Simulation summary

[HSE06 hybrid DFT] Si, Al_Si–Al_Si center, charge -1, spin 1/2, about D3d symmetry, nucleus: Si with 4 Si at 2.36 Å, 4.37 Å from the atom with the most spin, mean of 6 alike (remark: the isotropic part lacks core polarization): smallest-magnitude principal value of the ²⁹Si hyperfine tensor = 1.25 MHz, intermediate-magnitude principal value of the ²⁹Si hyperfine tensor = 1.61 MHz, ²⁹Si principal hyperfine coupling constant of largest magnitude = 1.84 MHz
[HSE06 hybrid DFT] 4H-SiC in P6_3mc, V_Si–F_C center, 4H polytype, charge +2, spin 3/2, on the hexagonal site of Si and the quasi-cubic site of C, about Cs symmetry, nucleus: Si with 4 C at 1.84 to 1.89 Å, 1.84 Å from the atom with the most spin, mean of 4 alike (remark: a state with opposed spins is lower; not HSE06's ground state; the isotropic part lacks core polarization): smallest-magnitude principal value of the ²⁹Si hyperfine tensor = 10.6 MHz, intermediate-magnitude principal value of the ²⁹Si hyperfine tensor = 11.0 MHz, ²⁹Si principal hyperfine coupling constant of largest magnitude = 11.5 MHz
[HSE06 hybrid DFT] low quartz (SiO2), H_i–As_Si center, charge +1, spin 1/2, about C1 symmetry, nucleus: Si with 4 O at 1.60 to 1.65 Å, 3.19 Å from the atom with the most spin (remark: this charge is never the stable one; the isotropic part lacks core polarization): smallest-magnitude principal value of the ²⁹Si hyperfine tensor = -13.8 MHz, intermediate-magnitude principal value of the ²⁹Si hyperfine tensor = -13.9 MHz, ²⁹Si principal hyperfine coupling constant of largest magnitude = -18.4 MHz
[HSE06 hybrid DFT] beta-Si3N4, Sb_N, charge -3, spin 1/2, on the N site with 3 Si at a mean 1.74 Å, about C1 symmetry, nucleus: Si with 4 N at 1.71 to 1.82 Å, 2.69 Å from the atom with the most spin (remark: this charge is never the stable one; the isotropic part lacks core polarization): smallest-magnitude principal value of the ²⁹Si hyperfine tensor = -3.24 MHz, intermediate-magnitude principal value of the ²⁹Si hyperfine tensor = -3.43 MHz, ²⁹Si principal hyperfine coupling constant of largest magnitude = -16.6 MHz